Compound  System  Method  Remark  Result
tungsten substituting for gallium near the interface of amorphous Al2O3 on amorphous InGaZnO4  0.6 Å into the amorphous InGaZnO4 from interface 2, at a site bonded to 5 O, Fermi level at the VBM of amorphous InGaZnO4, against bcc W and α-Ga  HSE06 hybrid DFT  one site in one model; not converged with the cell's size; an unsure charge correction; a hybrid's energy for a metal is a doubtful reference; not checked against measurements  formation energy (q = +3) -8.06 eV
CF2C(O)CC(CF3)O on the (001) face of Al/Cu-terminated η2-CuAl in the b < c < a setting  -  RPBE//rev-vdW-DF2  the same calculation in rev-vdW-DF2 missed its lab check  E_f (vs. H2O(g), CH4(g), HF(g), H2(g)) 10.32 eV
interstitial O near the interface of Al2O3 on Ge(001)  0.5 Å into the Ge from interface 2, the lower (001) face of Ge against Al2O3, bonded to 3 Ge at charge 0, bonded to 1 Al + 2 Ge at charge -2, Fermi level at the VBM of Ge, against O2 molecules  r2SCAN meta-GGA  one site in one model; includes a wider rearrangement of the stack; the defect moves or rebonds away from this site; not converged with the cell's size; not checked against measurements  formation energy (q = -1) -1.45 eV
an As vacancy near the interface of pseudomorphic In0.5Al0.5As on In0.5Ga0.5As(001)  3.7 Å into the In0.5Ga0.5As from interface 1, at a site bonded to 2 Ga + 2 In, Fermi level at the VBM of In0.5Ga0.5As, against grey As  HISS  one site in one model; not checked against measurements  formation energy (q = +3) 2.57 eV; formation energy (q = +2) 2.74 eV; formation energy (q = +1) 2.33 eV; formation energy (q = 0) 3.32 eV; formation energy (q = -2) 5.72 eV
BHOC(CH3)(CHC(CH3)(O)) adsorbed on Rh(100)  -  optB88-vdW//rev-vdW-DF2  the same calculation in rev-vdW-DF2 missed its lab check; a bond is so stretched that an adsorbate may be little more than its pieces; some starts fell apart, so it may be short-lived  E_f (vs. BH3(g), H2O(g), CH4(g), H2(g)) 1.65 eV
SiHI2/N(CH3)2-covered tetragonal WSi2(112) (Si-terminated, 4.0 N(CH3)2/nm²)  surface cell area 1.24 nm²  RPBE//rev-vdW-DF2  the same calculation in rev-vdW-DF2 missed its lab check on clean surfaces  ΔE_form with HI, SiH4 and H2 gases as the energy reference 0.21 eV
O vacancy near the interface of a Hf0.5Zr0.5O2 and SiO2 bilayer on Si(001), Hf0.5Zr0.5O2 outermost  1.1 Å into the amorphous Hf0.5Zr0.5O2 from interface 2, the first interface of SiO2 with Hf0.5Zr0.5O2, at a site bonded to 1 Hf + 2 Zr, Fermi level at the VBM of Si, against O2 molecules  HISS  one site in one model; not checked against measurements  formation energy (q = +1) 5.83 eV; formation energy (q = 0) 6.96 eV
adsorbed CH3CHI on a ruthenium (0001) surface already covered with 1.3 ethylbenzene molecules per square nanometer  1.59 nm² cell, PhEt: ethylbenzene  optB88-vdW//rev-vdW-DF2  the same calculation in rev-vdW-DF2 missed its lab check on clean surfaces; an adsorbed state may be short-lived  ΔE_form with CH4, HI and H2 gases as the energy reference 1.92 eV
aluminum substituting for indium near the interface of amorphous Al2O3 on amorphous In3GaZn2O8  6.6 Å into the amorphous In3GaZn2O8 from interface 1, at a site bonded to 6 O, Fermi level at the VBM of amorphous In3GaZn2O8, against fcc Al and tetragonal In  HSE06 hybrid DFT  one site in one model; a hybrid's energy for a metal is a doubtful reference; not checked against measurements  formation energy (q = 0) -3.35 eV
CHNH on aluminum-terminated D0₂₃-structured ZrAl3(110)  -  optB88-vdW//rev-vdW-DF2  the same calculation in rev-vdW-DF2 missed its lab check  ΔE_form with CH4, NH3 and H2 gases as the energy reference 0.86 eV
Ir(C2H4) adsorbed on Ir(100)  -  rev-vdW-DF2  this method missed its lab check  formation energy with Ir(s), CH4(g) and H2(g) as reference states 1.27 eV
Hf(NH2)Cp adsorbed on Hf/N-terminated HfN(100)  -  RPBE//rev-vdW-DF2  the same calculation in rev-vdW-DF2 missed its lab check  formation energy taking Hf(s), CH4(g), NH3(g) and H2(g) as the reference states 4.79 eV
arsenic occupying an indium lattice site near the interface of HfO2 on In-terminated InAs(001)  0.9 Å into the InAs from interface 2, the lower cation-terminated (001) face of InAs against HfO2, at a site bonded to 2 As + 2 O, Fermi level at the VBM of InAs, against grey As and tetragonal In  HSE06 hybrid DFT  one site in one model; a hybrid's energy for a metal is a doubtful reference; not checked against measurements  formation energy (q = +2) 0.03 eV; formation energy (q = +1) 0.84 eV; formation energy (q = 0) 1.39 eV
V_N near the Al0.5Ga0.5N/GaN(0001) interface, with the Al0.5Ga0.5N pseudomorphic  6.1 Å into the GaN from interface 2, the N face, (000-1), of GaN against Al0.5Ga0.5N, at a site bonded to 4 Ga, Fermi level at the VBM of GaN, against N2 molecules  HSE06 hybrid DFT  one site in one model; not checked against measurements  formation energy (q = +3) 0.13 eV; formation energy (q = +2) 0.65 eV; formation energy (q = +1) 1.07 eV; formation energy (q = 0) 4.17 eV; formation energy (q = -1) 7.33 eV
SiH3 adsorbed on Si-terminated tetragonal MoSi2(112) precovered with 2.4 (CH3)3CN per nm²  1.65 nm² cell  rev-vdW-DF2  this method missed its lab check on clean surfaces  ΔE_form (ref. SiH4(g) and H2(g)) -0.46 eV
Hf on Si's site near the interface of pseudomorphic Si0.75Ge0.25 on Si(001)  2.1 Å into the Si0.75Ge0.25 from interface 1, at a site bonded to 4 Si, Fermi level at the VBM of Si0.75Ge0.25, against hcp Hf and Si  HISS  one site in one model; a hybrid's energy for a metal is a doubtful reference; not checked against measurements  formation energy (q = 0) 2.51 eV
H_i near the Al2SiO5/GaN(0001) interface  2.3 Å into a-Al2SiO5 from interface 2, N-face GaN(000-1)/a-Al2SiO5, bonded to 2 O for q = +1, to 1 Al for q = -1, E_F = VBM of GaN, relative to H2 molecules  r2SCAN meta-GGA  one site in one model; the H stays a proton, with its electrons on the stack's own atoms; not checked against measurements  formation energy (q = 0) 2.01 eV
C interstitial near the SiO2/Si3N4 interface  1.3 Å into the amorphous SiO2 from interface 2, bonded to 1 N + 1 O + 1 Si at charge +2, bonded to 1 O + 2 Si at charge -2, Fermi level at the VBM of amorphous Si3N4, against graphite  HSE06 hybrid DFT  one site in one model; its depth differs with its charge; not checked against measurements  formation energy (q = +2) 2.74 eV; formation energy (q = +1) 3.25 eV
SiF2CH3 on Si/Ti-terminated Ti5Si3(0001)  -  r2SCAN+rVV10//rev-vdW-DF2  the same calculation in rev-vdW-DF2 missed its lab check; run without spin, with rev-vdW-DF2's change with spin added; the program warned about an electronic state  E_f (vs. CH4(g), SiH4(g), HF(g), H2(g)) -4.42 eV
Al(N(CH3)2)2Cp adsorbed on Al/Cu-terminated θ-CuAl2(101)  -  r2SCAN+rVV10//rev-vdW-DF2  the same calculation in rev-vdW-DF2 missed its lab check; the surface itself rearranges  ΔE_f (reference: Al(N(CH3)2)2Cp gas) -2.67 eV; formation energy taking Al(s), CH4(g), NH3(g) and H2(g) as the reference states 7.78 eV
RuH(PF3) adsorbed on Al/Ru-terminated RuAl(110)  -  rev-vdW-DF2  this method missed its lab check; a ligand is bound by another atom than usual  formation energy taking Ru(s), HF(g), PH3(g) and H2(g) as the reference states -2.28 eV
interstitial H near the amorphous SiO2/β-Ga2O3(-201) interface  0.1 Å into the β-Ga2O3 from interface 2, bonded to 1 O at charge +1, bonded to 1 Ga at charge -1, Fermi level at the VBM of β-Ga2O3, against H2 molecules  HSE06 hybrid DFT  one site in one model; not checked against measurements  formation energy (q = +1) -4.22 eV
interstitial H near the interface of amorphous Al2O3 on ZnO(11-20)  1.8 Å into the amorphous Al2O3 from interface 1, bonded to 1 O at charge +1, bonded to 1 Al at charge -1, Fermi level at the VBM of ZnO, against H2 molecules  HSE06 hybrid DFT  one site in one model; not checked against measurements  formation energy (q = 0) 2.43 eV; formation energy (q = -1) 4.13 eV
CH2 on Al/Co-terminated CoAl(110) with 7.7 preadsorbed CH3 per nm²  surface cell area 0.91 nm²  r2SCAN+rVV10//rev-vdW-DF2  the same calculation in rev-vdW-DF2 missed its lab check on clean surfaces; the energy of spin polarization is rev-vdW-DF2's; the slab's lower magnetic state isn't used  ΔE_form (ref. CH4(g) and H2(g)) 1.76 eV; change in adsorption energy relative to the clean surface (positive = weaker binding) 1.07 eV